Computed values

According to r2SCAN+rVV10, Nb (110) in contact with Ti-ended Ti₂AlN (0001) (remark: this method failed its lab check) has a work of separation W_sep of 4.77 J/m², a work of adhesion (capped at twice the metal surface energy) of 4.77 J/m² and a contact angle of 22 °.

According to r2SCAN+rVV10, Pm-3m HoRh(100) on Fm-3m TiC(100) has a work of separation W_sep of 3.19 J/m², a shortest interatomic distance across the interface of 2.12 Å and a contact potential difference of -0.43 eV.

At the r2SCAN+rVV10 level, the R3̄ ZnGeO₃ (0001)/P3̄m1 TiS₂ (0001) interface shows a work of separation W_sep of 0.44 J/m², a shortest interatomic distance across the interface of 2.68 Å and a dipole-induced potential shift at the interface of 0.34 eV.

At the r2SCAN+rVV10 level, the Pnma YF₃ (101)/P3̄m1 La₂O₂S (0001) interface shows a work of separation W_sep of 1.35 J/m², a shortest interatomic distance across the interface of 2.19 Å and a dipole-induced potential shift at the interface of 1.20 eV.

At the r2SCAN+rVV10 level, P4/nmm Bi2OS2(001) on I4mm BaSrTi2O6(110) [perovskite (100)] shows a work of separation W_sep of 1.23 J/m², a shortest interatomic distance across the interface of 2.60 Å and a dipole-induced potential shift at the interface of -0.06 eV.

According to r2SCAN+rVV10, Fm-3m Cu(110) on F-43m InP(110) (remark: this method failed a lab check: work of separation) has a work of separation W_sep of 1.84 J/m².

At the r2SCAN+rVV10 level, the Fm3̄m SrS (100)/F4̄3m AlAs (100) interface shows a work of separation W_sep of 0.63 J/m², a shortest interatomic distance across the interface of 2.33 Å and a dipole-induced potential shift at the interface of -2.32 eV.

According to r2SCAN+rVV10, the Pbca ZnSb (010)/P4̄m2 InGaAs₂ (100) [zincblende (110)] interface has a work of separation W_sep of 0.92 J/m², a shortest interatomic distance across the interface of 2.39 Å and a dipole-induced potential shift at the interface of -0.36 eV.

At the r2SCAN+rVV10 level, the Pnma NiSi (001)/I4₁/amd HfSiO₄ (110) interface (remark: this method failed a lab check: work of separation) shows a work of separation W_sep of 1.14 J/m².

According to r2SCAN+rVV10, the P6/mmm LaCu₂ (101̄1)/P2₁/c La₂Si₂O₇ (001) interface (remark: this method failed a lab check: work of separation) has a work of separation W_sep of 1.04 J/m².

According to r2SCAN+rVV10, Cm InGa3N4(010) [wurtzite (11-20)] on Pnnm OsP2(001) has a work of separation W_sep of 2.48 J/m², a shortest interatomic distance across the interface of 1.75 Å and a dipole-induced potential shift at the interface of -0.83 eV.

At the r2SCAN+rVV10 level, Os (0001) in contact with N-ended tungsten carbide-type TaN (101̄2) shows a work of separation W_sep of 3.08 J/m², a work of adhesion (capped at twice the metal surface energy) of 3.08 J/m², a contact angle of 99 ° and a metal–substrate distance of 1.66 Å.